First-principles data

| formula | symmetry | functional | conduction-band effective mass [m₀] |
|---|---|---|---|
| KCuCl2F | I4/mcm | DFT (r2SCAN) | 2.60 |
| Cu3Na2RbP2 | R-3m | DFT (r2SCAN) | 0.26 |
| TiCrCsF6 | C2 | r²SCAN+U | 10.00 |
| HfIn2MnO6 | R3 | r²SCAN+U | 0.34 |
| YNaCs2Sb2 | Ibam | r²SCAN+rVV10 | 1.10 |
| Li4Ni3MnP4O16 | Pm | r²SCAN+U | 8.80 |
| SnFr2Cl4 | I4/mmm | r²SCAN+rVV10 | 0.35 |
| Zn3As2O8 | C2/c | DFT (r2SCAN) | 0.37 |